C13H13NO2 [No. 4]
functional: r2SCAN+rVV10
volume per atom: 9.1 Å³ per atom

SnIn2Pd8 [No. 71]
functional: r2SCAN
volume per atom: 16.9 Å³ per atom

Cu3MnZr4 [No. 123]
functional: r2SCAN
volume per atom: 17.8 Å³ per atom

BaAgF5 [C2/c]
functional: r2SCAN
volume per atom: 15.3 Å³ per atom